Calculated properties

Compound, Space group, Case, Theory, Work function [eV]
RaPd2P2(111) slab, "P4/mmm, tetragonal", -, r²SCAN, 3.83
Ca2AcCu2Si2(100) slab, "C2/m, monoclinic", -, r²SCAN, 2.34
Ta2Os(101) slab, "I4/mmm, tetragonal", -, r²SCAN, 3.39
CsTc2P2(001) slab, "I4/mmm, tetragonal", -, PBE, 1.24
LaPd2B2C(112) slab, "I4/mmm, tetragonal", -, r²SCAN, 3.64
Ca2Ir3Si, R-3m, (10-11) surface, r²SCAN, 2.74
PtCu(101) slab, "P4/mmm, tetragonal", -, PBE, 5.25
OsPtSi(111) slab, "Pnma, orthorhombic", -, r²SCAN, 5.10
KAg2Si2(101) slab, "I4/mmm, tetragonal", -, PBE, 2.66
BaAg(102) slab, "Pnma, orthorhombic", -, r²SCAN, 2.45
ScAg2Al, Fm-3m, (110) surface, r2SCAN+rVV10, 4.05
ThGe, Fm-3m, (100) surface, r²SCAN, 3.90
HfPd(001) slab, "Pmma, orthorhombic", -, r2SCAN+rVV10, 4.06
Ba2TaMo3P4(001) slab, "P42/mcm, tetragonal", -, PBE, 1.57
B2 YAu, Pm-3m, (110) surface, PBE, 3.33
TaAs, I41md, (110) surface, r2SCAN+rVV10, 4.19
LaMgSi(10-12) slab, "P63/mmc, hexagonal", -, r²SCAN, 3.45
ThPt2(001) slab, "I4/mmm, tetragonal", -, r2SCAN+rVV10, 3.65
LaDySi(112) slab, "Pnma, orthorhombic", -, r²SCAN, 3.09
CsCl-type PdBe(210) slab, -, -, PBE, 4.60
CsYNi4As4(001) slab, "P4/mmm, tetragonal", NM calculation, r²SCAN, 0.86
Ni3Sb2Se2, C2/m, "(103) surface, no spin", r²SCAN, 4.95
Ba3Rh4Pb4(001) slab, "I4/mmm, tetragonal", -, PBE, 1.80
AcRu4B4(100) slab, "P42/n, tetragonal", -, r²SCAN, 4.69
Ac2Ir5B4, Fmmm, (010) surface, PBE, 2.67
SrRuSi(001) slab, "P4/nmm, tetragonal", -, PBE, 2.50
CaAu(110) slab, "I41/amd, tetragonal", -, PBE, 3.10
HgTiTe2(0001) slab, "P63/mmc, hexagonal", different surface termination, r²SCAN, 5.03
BaTh2Si6(10-12) slab, "P6/mmm, hexagonal", -, r2SCAN+rVV10, 3.68
ScPS, Cmce, (001) surface, r²SCAN, 5.73
Ba2Rh3In(10-11) slab, "R-3m, rhombohedral", -, r²SCAN, 2.19
LaB2C2(001) slab, "P4/mbm, tetragonal", -, r2SCAN+rVV10, 2.64